Computed values

crystal, system, method, remark, result
bare amorphous Al2O3, "reaction O-[C4H12NSi]* + MoO2Cl2 → O-MoOCl2(O[C4H12NSi])* at a full inhibitor layer of (dimethylamino)trimethylsilane (bound by SiMe3(NMe2) → SiC4H12N* + CH3*; 0.9 per nm²), 1.11 nm² cell, gas at 10 Pa", transition-state theory on optB88-vdW//r2SCAN+rVV10, "not checked against measurements; an unconfirmed saddle; one patch of a glass that a learned potential made; the product can fall back, so it assumes a further step that takes 1 s; with estimated vibrations", "log10 of the net turnover frequency in s⁻¹ at 250 °C, neglecting competing reactions -13.7; log10 of the net turnover frequency in s⁻¹ at 400 °C, neglecting competing reactions -9.8; log10 of the net turnover frequency in s⁻¹ at 550 °C, neglecting competing reactions -10.0"
bare Ru(0001), "reaction toluidine → C7H8N* + H* (by N-H scission; toluidine = p-toluidine), 1.01 nm² cell, gas at 10 Pa", transition-state theory on r2SCAN+rVV10, this method missed its lab check on sticking probabilities; assumes that the H is carried off; with estimated vibrations, "log10 of the net turnover frequency in s⁻¹ at 150 °C, neglecting competing reactions 3.9; log10 of the net turnover frequency in s⁻¹ at 250 °C, neglecting competing reactions 4.3; log10 of the net turnover frequency in s⁻¹ at 350 °C, neglecting competing reactions 4.3; log10 of the net turnover frequency in s⁻¹ at 450 °C, neglecting competing reactions 4.3"
a-SiO2 with an OH site density of 4.1 sites/nm², "reaction O-H* + RuCp2 → O-Ru(C5H5)* + CpH (RuCp2 = bis(cyclopentadienyl)ruthenium) at a full inhibitor layer of bis(dimethylamino)dimethylsilane (bound by SiMe2(NMe2)2 + H* → SiC4H12N* + C2H7N; 2.1 per nm²), less one molecule per cell,, 1.45 nm² supercell, gas pressure 10 Pa", transition-state theory on HSE06-D3(BJ)//r2SCAN+rVV10, not checked against measurements; one patch of a glass that a learned potential made; the reference layer relaxed to a lower form; the slab has a lower form; with estimated vibrations, "log10 of the net turnover frequency in s⁻¹ at 150 °C, neglecting competing reactions -22.1; log10 of the net turnover frequency in s⁻¹ at 250 °C, neglecting competing reactions -18.1; log10 of the net turnover frequency in s⁻¹ at 350 °C, neglecting competing reactions -15.3"
bare W(110) slab, "reaction SiH3(NSi2H6) → SiH3* + NSi2H6*, 1.13 nm² supercell, gas pressure 10 Pa", transition-state theory on optB88-vdW//r2SCAN+rVV10, "r2SCAN+rVV10 missed its lab check on sticking probabilities; other bonds change too; the product can fall back, so it assumes a further step that takes 1 s; with estimated vibrations", "log10 of the net turnover frequency in s⁻¹ at 150 °C, neglecting competing reactions -4.7; log10 of the net turnover frequency in s⁻¹ at 250 °C, neglecting competing reactions -3.9; log10 of the net turnover frequency in s⁻¹ at 350 °C, neglecting competing reactions -3.3; log10 of the net turnover frequency in s⁻¹ at 450 °C, neglecting competing reactions -2.9"
amorphous Si3N4 with 4.3 NH2 and 4.3 NH per nm², "reaction N-H* + Ge2H6 → N-GeH2(GeH3)* + H2, 1.16 nm² cell, gas at 10 Pa", transition-state theory on optB88-vdW//r2SCAN+rVV10, r2SCAN+rVV10 missed its lab check on sticking probabilities; its edge-sharing tetrahedra may be unusually reactive; one patch of a glass that a learned potential made; the slab has a lower form; with estimated vibrations, "log10 of the net turnover frequency in s⁻¹ at 150 °C, neglecting competing reactions -14.6; log10 of the net turnover frequency in s⁻¹ at 250 °C, neglecting competing reactions -11.7; log10 of the net turnover frequency in s⁻¹ at 350 °C, neglecting competing reactions -9.6; log10 of the net turnover frequency in s⁻¹ at 450 °C, neglecting competing reactions -8.1"
bare Mo(110) slab, "reaction MoCl5 → MoCl4* + Cl* at a full inhibitor layer of (dimethylamino)trimethylsilane (bound by SiMe3(NMe2) → SiC5H14N* + ½ H2; 2.0 per nm²), 1.54 nm² supercell, gas pressure 10 Pa", transition-state theory on optB88-vdW//r2SCAN+rVV10, "not checked against measurements; from a constrained structure, not a true saddle; the inhibitors move aside, over an unknown barrier; with estimated vibrations", "log10 of the net turnover frequency in s⁻¹ at 250 °C, neglecting competing reactions 4.1; log10 of the net turnover frequency in s⁻¹ at 400 °C, neglecting competing reactions 4.1; log10 of the net turnover frequency in s⁻¹ at 550 °C, neglecting competing reactions 4.0"
a-HfO2 with an OH site density of 6.7 sites/nm², "reaction [C2H5O]* + HfI4 → I* + [C2H5O]HfI3 at a full inhibitor layer of ethanol (bound by EtOH + OH* → C2H5O* + H2O; 5.9 per nm²), 1.19 nm² supercell, gas pressure 10 Pa", transition-state theory on r2SCAN+rVV10, "not checked against measurements; from a constrained structure, not a true saddle; in the adsorbed product the ligand only bridges to the surface; one patch of a glass that a learned potential made; other bonds change too; the products lie above the transition state; with estimated vibrations", "log10 of the net turnover frequency in s⁻¹ at 150 °C, neglecting competing reactions 2.0; log10 of the net turnover frequency in s⁻¹ at 250 °C, neglecting competing reactions 1.2; log10 of the net turnover frequency in s⁻¹ at 350 °C, neglecting competing reactions 0.7"
bare TiN(100), "reaction Mo(cht)(CO)3 → C10H7MoO3* + H* (by C-H scission, on the surface's metal atoms; Mo(cht)(CO)3 = tricarbonyl(cycloheptatriene)molybdenum) at a full inhibitor layer of acetic acid (bound by AcOH → C2H3O2* + ½ H2; 5.6 per nm²), 1.78 nm² cell, gas at 10 Pa", transition-state theory on optB88-vdW//r2SCAN+rVV10, "not checked against measurements; from a constrained structure, not a true saddle; the final products' energy is unknown; with estimated vibrations", "log10 of the net turnover frequency in s⁻¹ at 150 °C, neglecting competing reactions -41.9; log10 of the net turnover frequency in s⁻¹ at 250 °C, neglecting competing reactions -34.6; log10 of the net turnover frequency in s⁻¹ at 350 °C, neglecting competing reactions -29.5"
amorphous MoO3 with 4.1 OH/nm² (model of the native oxide on Mo), "reaction EtOH → OEt* + H* (by O-H scission; EtOH = ethanol), 1.46 nm² supercell, gas pressure 10 Pa", transition-state theory on HSE06-D3(BJ)//r2SCAN+rVV10, "r2SCAN+rVV10 missed its lab check on sticking probabilities; a lower path may exist; one patch of a glass that a learned potential made; the product can fall back, so it assumes a further step that takes 1 s; with estimated vibrations", "log10 of the net turnover frequency in s⁻¹ at 150 °C, neglecting competing reactions -5.1; log10 of the net turnover frequency in s⁻¹ at 250 °C, neglecting competing reactions -6.7; log10 of the net turnover frequency in s⁻¹ at 350 °C, neglecting competing reactions -7.8; log10 of the net turnover frequency in s⁻¹ at 450 °C, neglecting competing reactions -8.6"
Cu2O(100) with 5.6 bridging OH per nm² (a model of copper's native oxide), "reaction Ru(EtCp)(dmpd) → C14H19Ru* + H* (by C-H scission; Ru(EtCp)(dmpd) = (2,4-dimethylpentadienyl)(ethylcyclopentadienyl)ruthenium), 1.43 nm² cell, gas at 10 Pa", transition-state theory on HSE06-D3(BJ)//r2SCAN+rVV10, "r2SCAN+rVV10 missed its lab check on sticking probabilities; a by-product's leaving isn't counted; crowded by its periodic images; the product can fall back, so it assumes a further step that takes 1 s; with estimated vibrations", "log10 of the net turnover frequency in s⁻¹ at 150 °C, neglecting competing reactions -15.7; log10 of the net turnover frequency in s⁻¹ at 250 °C, neglecting competing reactions -15.2; log10 of the net turnover frequency in s⁻¹ at 350 °C, neglecting competing reactions -15.2; log10 of the net turnover frequency in s⁻¹ at 450 °C, neglecting competing reactions -15.1"
bare Cu(111), "reaction Ru(tmm)(CO)3 → Ru(tmm)(CO)2* + CO* (Ru(tmm)(CO)3 = tricarbonyl(trimethylenemethane)ruthenium) at a full inhibitor layer of 1-hexyne (bound by BuCCH → C6H9* + ½ H2; 6.1 per nm²), less one molecule per cell,, 1.48 nm² cell, gas at 10 Pa", transition-state theory on rev-vdW-DF2//r2SCAN+rVV10, "not checked against measurements; from a constrained structure, not a true saddle; the inhibitors move aside, over an unknown barrier; the product can fall back, so it assumes a further step that takes 1 s; the top may be a constrained point on the way into the layer; with estimated vibrations", "log10 of the net turnover frequency in s⁻¹ at 150 °C, neglecting competing reactions -23.4; log10 of the net turnover frequency in s⁻¹ at 250 °C, neglecting competing reactions -19.4; log10 of the net turnover frequency in s⁻¹ at 350 °C, neglecting competing reactions -17.9"